crystal; space group; case; theory; remark; result
FeSi₅; I4/mcm, #140; -; MS-PBEl; -; N(E) within ~0.4 eV of EF 0.466 states/eV per atom
MgAg2TeSe4; Imma; +1% biaxial strain in the (010) plane; r2SCAN; doubtful: the k-mesh, or the interpolation on it, may be too coarse; N(E) within ~0.4 eV of EF 0.277 states/eV per atom
C2Cl4N3Bi; Cmcm; -; r²SCAN+D4; -; N(E) within ~0.4 eV of EF 0.482 states/eV per atom
VKCs₂Br₆; Fm3̄m, #225; collinear AFM, moments changing sign from one (111) plane to the next; PBEsol; doubtful: the average over energy may be far from the value at the Fermi level itself, and can even change the other way; N(E) within ~0.4 eV of EF 0.417 states/eV per atom
SnZnCu₂S₄; Ama2, #40; -; PBEsol; -; N(E) within ~0.4 eV of EF 0.301 states/eV per atom
NiGe₂; Cmce, #64; -; PBEsol; -; N(E) within ~0.4 eV of EF 0.369 states/eV per atom
Cr3NbTi2N6; P3m1; -; PBEsol; -; "N(E) within ~0.4 eV of EF 0.515 states/eV per atom; spin polarization ratio near the Fermi energy 25.40 %; maximum atom-resolved spin moment 2.277 μB"
Y₂LaCaTe₄; Imma, #74; Imma site ordering, fraction of unlike pairs = 46%; TM; -; "N(E) within ~0.4 eV of EF 0.514 states/eV per atom; energy difference ΔE with respect to the P2/m ordered configuration 0.017 meV/atom"
ZrPt₄STe₉; Cm, #8; -; LDA; -; N(E) within ~0.4 eV of EF 0.303 states/eV per atom
In4Al2N3As3; P3m1; -; mBEEF; -; N(E) within ~0.4 eV of EF 0.104 states/eV per atom
PdMg₂O₃; Immm, #71; in the unit cell of Mg₂NiO₃; PBEsol; doubtful: a missing or small moment may come from starting with too little spin, or none; N(E) within ~0.4 eV of EF 0.454 states/eV per atom
CuNiLaNaAs₂; P6̄m2, #187; (0001)-plane biaxial strain: -1.6%; r2SCAN; -; "N(E) within ~0.4 eV of EF 0.452 states/eV per atom; strain-induced change in total energy 6.819 meV/atom; average in-plane stress (tensile positive) -3.435 GPa"
In₆NSb₅; Pmm2, #25; -; MGGAC; -; N(E) within ~0.4 eV of EF 0.081 states/eV per atom
NiPd₂Fe₈Mn; Pmm2, #25; uniaxial strain ε = -1.2% along [001]; HSE06; -; "N(E) within ~0.4 eV of EF 0.335 states/eV per atom; spin polarization ratio near the Fermi energy -48.40 %; maximum atom-resolved spin moment 3.651 μB"
Al₂Ru₆Ni₃Ir; P3m1, #156; -; PBEsol; -; N(E) within ~0.4 eV of EF 1.250 states/eV per atom
Al₂Mn₃B₂; Cmmm, #65; collinear AFM, moments changing sign from one (001) plane to the next; HSE06; -; "N(E) within ~0.4 eV of EF 0.240 states/eV per atom; maximum atom-resolved spin moment 3.135 μB"
MnRhAsO; Pmmn; spins up-up-down-down; WC; -; "N(E) within ~0.4 eV of EF 0.462 states/eV per atom; maximum atom-resolved spin moment 3.650 μB; relative total energy (ferromagnetic start = 0) -44.62 meV per Mn atom"
SnAu₂Sb; R3̄m, #166; -; LDA; doubtful: the k-mesh, or the interpolation on it, may be too coarse; N(E) within ~0.4 eV of EF 0.413 states/eV per atom
Pt₃Fe₈Pd; P2/m, #10; -; HSE06; -; "N(E) within ~0.4 eV of EF 0.253 states/eV per atom; spin polarization ratio near the Fermi energy -31.63 %; maximum atom-resolved spin moment 3.483 μB"
Mo₂S₂SeTe; P2₁/m, #11; -; optB88-vdW; -; N(E) within ~0.4 eV of EF 0.314 states/eV per atom
CuRuTaMg; F4̄3m, #216; -; optB86b-vdW; -; N(E) within ~0.4 eV of EF 0.729 states/eV per atom
Sn₃NbS₃Se₅; Pm, #6; -; rev-vdW-DF2; doubtful: the average over energy may be far from the value at the Fermi level itself, and can even change the other way; N(E) within ~0.4 eV of EF 0.226 states/eV per atom
TaMoTiC₃; C2/m, #12; -; HSE06; -; N(E) within ~0.4 eV of EF 0.291 states/eV per atom
MnCoFe; Pnma, #62; uniaxial strain ε = -1% along [010]; r2SCAN; -; "N(E) within ~0.4 eV of EF 1.140 states/eV per atom; strain-induced change in total energy 1.601 meV/atom; σ_uniaxial (tensile > 0) -5.467 GPa"
Ni₄VTa; Pmmn, #59; -; mTASK; -; N(E) within ~0.4 eV of EF 0.488 states/eV per atom
V₃SbRh₁₂; Im3̄m, #229; -; r2SCAN; -; N(E) within ~0.4 eV of EF 0.712 states/eV per atom
Zr2PtSiGe; I4/m; -; PBEsol; -; N(E) within ~0.4 eV of EF 0.465 states/eV per atom
Cr₅MgTe₈; F4̄3m, #216; -; PBEsol; -; "N(E) within ~0.4 eV of EF 0.277 states/eV per atom; spin polarization ratio near the Fermi energy 89.61 %"
Co6Al5Ga3; Pm; Pm order with 75% unlike pairs; HSE06; -; N(E) within ~0.4 eV of EF 0.457 states/eV per atom
Au₃Mo₄O₁₂; Im3̄, #204; in the unit cell of Mo₄Cu₃O₁₂; r2SCAN; -; N(E) within ~0.4 eV of EF 0.282 states/eV per atom
Ge₇Si₂C₃; Cm, #8; -; PBEsol; -; N(E) within ~0.4 eV of EF 0.092 states/eV per atom
Pd₆Fe₅Ge; Immm, #71; -; PBEsol; -; "N(E) within ~0.4 eV of EF 0.785 states/eV per atom; spin polarization ratio near the Fermi energy -59.42 %; maximum atom-resolved spin moment 2.948 μB"